Formula & Symmetry & System & Functional & Remark & Result & experiment \\
\hline
pyrophanite (manganese titanate) & - & (10-17) face & r2SCAN+U & - & surface energy γ 0.96 J m⁻² & - \\
luzonite Ga0.75Al0.25As & - & - & derived from a search for surface states (r2SCAN+rVV10) & - & bulk bandgap retention at the surface with a semilocal functional 88 % & - \\
ReIr6Sc17O36 & P1 & - & HSE06 & - & calculated band gap 1.82 eV & - \\
CaMg7Hg8O16 & C2/m & - & PBEsol & - & net magnetization 0.00 μ_B/atom & - \\
SnCd8Be7Ge16P32 & I-4 & - & r2SCANh & - & average volume per atom 20.2 Å³/atom & - \\
triclinic tungsten trioxide & - & - & an optimally tuned hybrid with spin-orbit coupling & - & calculated band gap 3.32 eV & band gap = 2.6 eV (δ (triclinic), before transition to ε phase near -40 C) \\
TiV7 & R-3m & - & r2SCAN & - & modulus of elasticity in shear 38 GPa; modulus of elasticity in tension 103 GPa & - \\
CeNi & Cmcm & - & r2SCAN+rVV10 & the magnetic order is undecided & net magnetization 0.41 μ_B/atom & - \\
CdSr23Ba8O32 & P4/mmm & treated as non-magnetic & PBE0 & - & crystallographic density D_x 5.36 g/cc & - \\
ZrBiO4 & P-1 & - & HSE06 & - & calculated minimum vertical gap between the valence and conduction bands 2.26 eV; calculated energy gap including spin-orbit interaction 2.26 eV & - \\
RuGa35N36 & Cm & (1 0 0) face & r2SCAN & - & surface energy γ 1.73 J m⁻² & - \\
La2BaO2 & P-3m1 & - & r2SCAN & - & average volume per atom 24.1 Å³/atom & - \\
HfTaSe4 & C2/m & - & vdW-DF-cx & - & average volume per atom 22.6 Å³/atom & - \\
RhBi5Ag18Se18 & P1 & - & HSEsol & - & ΔE_f -0.20 eV per atom & - \\
WScN3 & R3c & Li_i defect & r2SCAN & may include the filling of a band & E_bind (single Li interstitial) 0.06 eV; insertion voltage for a single Li atom 0.06 V & - \\
La24In7O45(BO3) & Cm & no spin & r2SCANh & - & ΔE_f -3.26 eV per atom & - \\